DFT results

At the r2SCAN meta-GGA level, LaY2Ni4Zn2(010) (C2/m, No. 12) (8.2 Å film) shows a surface energy of 1.42 J/m².

According to HSE06 hybrid DFT, antimony incorporated on the vanadium sublattice (Sb_V) in TaV2 Laves phase (Fd-3m, No. 227) (1 in 16) has a density of states within about 0.4 eV of the Fermi level of 0.540 states/eV per atom.

According to GGA-PBEsol, the neutral tin vacancy (VSn) (site 4 of 7) in Sn7Ge9 (Cm, No. 8) (48-atom cell, Sn-rich) has a formation energy of 1.90 eV.

According to r2SCAN+SOC, neutral carbon in an interstitial position (C_i) in Sr2Ti2O5 (P4/mmm, No. 123) (36-atom cell, from the pure elements) (remark: doubtful: it includes the strain energy of another functional's geometry) has a formation energy of 0.80 eV.